crystal; space group; system; functional; result
W3Mn3Pt2; #187; biaxially strained by -3% in the (11-20) plane; PET-OMat-S (machine-learned potential); "energy relative to the unstrained cell 35.72 meV/atom; mean in-plane stress, positive in tension -13.23 GPa"
In2Ga4PAs5; Pm; +2.4% biaxial strain in the (001) plane, other dimensions held; PET-MAD-S 1.6 (machine-learned potential); "energy relative to the unstrained cell 12.70 meV/atom; mean in-plane stress, positive in tension 3.334 GPa"
Pb3Sn2TiO9; #6; (001) biaxial strain, ε_∥ = +1.6%, ε_⊥ = 0; MACE-MPA-0 (machine-learned potential); "energy relative to the unstrained cell 5.167 meV/atom; mean in-plane stress, positive in tension 3.530 GPa"
Li8SnO6; #148; biaxially strained by +1% in the (10-10) plane; DFT-PBEsol; "energy relative to the unstrained cell 0.811 meV/atom; mean in-plane stress, positive in tension 1.965 GPa"
ordered Ge0.625Si0.375; #156; -3.6% [0001] uniaxial strain; GFN1-xTB (tight binding); "energy relative to the unstrained cell 11.87 meV/atom; uniaxial stress, positive in tension -4.539 GPa"
KNiPS4; #136; biaxially strained by +2% in the (001) plane; PET-OMat-S (machine-learned potential); "energy relative to the unstrained cell 4.033 meV/atom; mean in-plane stress, positive in tension 1.133 GPa"
In6WO12; #148; ε = +1% along [1-100], all other strain components zero; DFT-PBEsol; "energy relative to the unstrained cell 0.788 meV/atom; uniaxial stress, positive in tension 2.326 GPa"
Cs2PdI6; #139; biaxially strained by +0.5% in the (001) plane; MACE-MPA-0 (machine-learned potential); "energy relative to the unstrained cell 0.176 meV/atom; mean in-plane stress, positive in tension 0.122 GPa"
PbF2; #19; strained +4.5% in shear between [100] and [010]; DFT-PBEsol; "energy relative to the unstrained cell 4.469 meV/atom; shear stress 1.805 GPa"
α-quartz SiO2; -; biaxially strained by -0.5% in the (0001) plane; DFT-PBEsol; "energy relative to the unstrained cell 0.226 meV/atom; mean in-plane stress, positive in tension -0.425 GPa"
LaY4N5; #166; biaxially strained by -1% in the (0001) plane; DFT-PBE; "energy relative to the unstrained cell 3.202 meV/atom; mean in-plane stress, positive in tension -3.365 GPa"
Hf3Nb5N8; #42; biaxially strained by -3% in the (001) plane; MACE-MPA-0 (machine-learned potential); "energy relative to the unstrained cell 39.71 meV/atom; mean in-plane stress, positive in tension -19.93 GPa"
Sn4S7Se; P3m1; +1.2% biaxial strain in the (0001) plane; PBE+D3(BJ); "energy relative to the unstrained cell 2.756 meV/atom; mean in-plane stress, positive in tension 1.624 GPa"
PrTiO3; #167; biaxially strained by -2% in the (0001) plane; PET-OMat-S (machine-learned potential); "energy relative to the unstrained cell 9.229 meV/atom; mean in-plane stress, positive in tension -5.775 GPa"
Pb2TiSnO6; #38; strained +6.75% in shear between [001] and [010]; DFT-PBE; "energy relative to the unstrained cell 10.11 meV/atom; shear stress 3.629 GPa"
NbVO5; #8; strained +4.5% in shear between [010] and [100]; DFT-PBE; "energy relative to the unstrained cell 2.298 meV/atom; shear stress 1.217 GPa"
ZnTiBi2; #156; biaxially strained by +2.4% in the (0001) plane; DFT-PBE; "energy relative to the unstrained cell 5.740 meV/atom; mean in-plane stress, positive in tension 1.204 GPa"
SnGe2N4; #160; strained +3.6% in shear between [1-100] and [11-20]; PET-OMAD-S (machine-learned potential); "energy relative to the unstrained cell 6.148 meV/atom; shear stress 4.968 GPa"
CaIn2Si2; P4mm; +1.5% uniaxial strain along [001]; DFT-PBEsol; "energy relative to the unstrained cell 0.835 meV/atom; uniaxial stress, positive in tension 0.828 GPa"
Rb3Cl2Br; #187; ε = +2.4% along [0001], all other strain components zero; DFT-PBE; "energy relative to the unstrained cell 1.803 meV/atom; uniaxial stress, positive in tension 0.682 GPa"
Ti; #225; -0.8% [110] uniaxial strain; spline MEAM (force field); "energy relative to the unstrained cell 0.403 meV/atom; uniaxial stress, positive in tension -0.924 GPa"
YSc2InN4; #119; biaxially strained by +1% in the (001) plane; MACE-MPA-0+D3(BJ) (machine-learned potential); "energy relative to the unstrained cell 2.933 meV/atom; mean in-plane stress, positive in tension 3.717 GPa"
ordered Hg0.5Cd0.5S0.5Te0.5; #156; +0.75% [11-20] uniaxial strain; Stillinger-Weber (force field); "energy relative to the unstrained cell 0.264 meV/atom; uniaxial stress, positive in tension 0.398 GPa"
ScCu3Se3; R-3; +3% biaxial strain in the (0001) plane, other dimensions held; PET-OMAD-S (machine-learned potential); "energy relative to the unstrained cell 16.08 meV/atom; mean in-plane stress, positive in tension 4.476 GPa"